According to PBE, CdS (space group P63/mmc) (remark: doubtful: it includes the strain energy of another functional's geometry) has an energy relative to the wurtzite structure of 177.2 meV/atom.
According to PET-OMat-S (machine-learned potential), zinc-blende CdSe (space group F-43m) has an energy relative to the wurtzite structure of -0.14 meV/atom.
At the GFN1-xTB (tight binding) level, 3C-SiC (space group F-43m) shows an energy relative to the wurtzite structure of -40.90 meV/atom.